DFT results

amorphous mixed oxide of indium, gallium and zinc in the atomic proportions 2:3:1, H atom (neighbours Ga at 1.62 Å (which has 3 O), Ga at 1.98 Å (4 O); nearest O at 2.58 and 2.62 Å) at an O vacancy holding one H (charge 0; as H on metal; the missing O was bonded to 1 In and 2 Ga; nearest metals Ga at 1.8 Å, Ga at 2.0 Å, In at 2.5 Å, In at 2.6 Å and Ga at 3.5 Å)
functional: r2SCAN
remark: not checked against measurements; a learned potential made the glass; it may ionize in a larger cell; this form is never the stable one in HSE06
¹H a_iso: 16.6 MHz
principal ¹H hyperfine coupling constant of least magnitude: 14.3 MHz
intermediate-magnitude principal value of the ¹H hyperfine tensor: 14.6 MHz
largest-magnitude principal value of the ¹H hyperfine tensor: 21.0 MHz